Computed values

Sn2Ge2S5Se3 (Cm) by PBE+D3 (remark: doubtful: it includes the strain energy of another functional's geometry) → mixing enthalpy with respect to Cm Sn$_{4}$S$_{5}$Se$_{3}$ and Cm Ge$_{4}$S$_{5}$Se$_{3}$ 9.442 meV/atom